Simulation summary

[HSEsol] CuBr (Fm-3m): E_form = -0.34 eV per atom; vs observed: CuBr (zincblende, F-43m): formation enthalpy = -105 kJ/mol, or -0.5441 eV/atom (298 K)
[r2SCAN] NiMnO(PO4) (C2/c, monoclinic): magnetic moment per atom = 0.25 Bohr magnetons per atom
[r2SCAN] Li2MgSnS4 (P4122): E_form = -1.20 eV per atom
[r2SCAN] BaPb2IF5 (P4/nmm, tetragonal): E_form = -2.84 eV per atom
[r2SCAN] La2CrTcO8 (P-1): volumetric mass density = 5.86 g/cm^3, energy relative to competing phases = 159 meV atom⁻¹, cohesion energy = 5.91 eV per atom
[r2SCAN+rVV10] ZnSeO3·H2O (P2_1/c, monoclinic): volume = 10.7 Å3/atom
[PBE] Rh3SnB (P4/mbm, tetragonal): volume = 14.2 Å3/atom
[HSE06] SrHfO3 (R-3c): E_form = -3.45 eV per atom; vs observed: SrHfO3 (monoclinic): formation enthalpy = -3.787 eV/atom